First-principles data

rev-vdW-DF2 run on rock-salt InTe finished: formation energy = -0.30 eV per atom; vs measured: InTe (I4/mcm): formation enthalpy -17.2 kcal/mol (298 K)
B3LYP run on orthorhombic W₂Na₂O₇ in Cmce, orthorhombic finished: static dielectric constant = 8.9; vs measured: static permittivity 8.1 (ceramic, microwave frequency)